Task: estimate the DFT-r2SCAN result for S substituting for Si at the coincidence interface of tetragonal MoSi2(110) with β-Si3N4(0001) (areal solute density 1/0.53 nm⁻², commensurate 3:1 surface cells, θ = 29.9°, ε(Si$_{3}$N$_{4}$) = 3.1%, 2.8%) (remark: not checked against measurements; an idealized interface, with no sites tried inside the Si3N4; the fracture surfaces are metastable).
Answer: E$_{FS}$^seg, bulk MoSi$_{2}$ substitutional site to MoSi$_{2}$ fracture surface (negative if bound) -1.77 eV

Q: What does DFT-r2SCAN give for Mo in place of Si at the MoSi$_{2}$(110) (tetragonal) / TiN(111) (N-terminated) coincidence interface (one antisite atom per 0.71 nm², 4:9 coincidence of surface cells, 0.1° rotation, TiN strained by 0.9% and 0.6%) (remark: not checked against measurements; an idealized interface, with no sites tried inside the TiN; the fracture surfaces are metastable)?
A: The free-surface segregation energy of an antisite atom from a substitutional site in bulk MoSi$_{2}$ to the MoSi$_{2}$ fracture surface (negative if bound) is -3.51 eV.